DFT results

Within r2SCAN, LaZn4Ga2 (Cmmm) (at a pressure of 20 GPa) is found to have a lattice constant a of 3.996 Å, a lattice constant b of 13.41 Å, a lattice constant c of 3.970 Å, a density of 8.428 g/cm³, a mean distance to the nearest neighbour of 2.496 Å and a shortest distance from La to its first shell of neighbours of 3.056 Å. Within r2SCAN, Ti5V (Amm2) is found to have a volume of 16.6 Å³/atom. Ba2CoOsO6 (I4/mmm) was studied in WC (remark: not the ground state), where its density of states within about 0.4 eV of the Fermi level equals 0.667 states/eV per atom, its spin polarisation near the Fermi level equals 8.82 % and its largest spin moment on one atom equals 2.525 μB. SrCaFe2O4 (I4/mmm) was studied in r2SCAN, where its density of states within about 0.2 eV of the Fermi level equals 0.291 states/eV per atom, its spin polarisation near the Fermi level equals -67.04 % and its largest spin moment on one atom equals 3.418 μB. Within PET-MAD-S 1.6 (machine-learned potential), hexagonal ZrO (P-62m) (+1.5% biaxial strain in the (0001) plane, other dimensions held) is found to have an energy relative to the unstrained cell of 7.576 meV/atom and a mean in-plane stress, positive in tension of 6.086 GPa. Sn6S2PoTe3 (C2/m) (uniaxial [010] strain of +1.5%) was studied in PET-MAD-S 1.6 (machine-learned potential), where its volume equals 30.9 Å³/atom. TiTa2Ge6 (C222) (+0.8% uniaxial strain along [001]) was studied in r2SCAN (remark: doubtful), where its energy relative to the unstrained cell equals 0.931 meV/atom. Within PET-OMat-S (machine-learned potential), HgCdTe2 (R3m) is found to have a volume of 36.7 Å³/atom.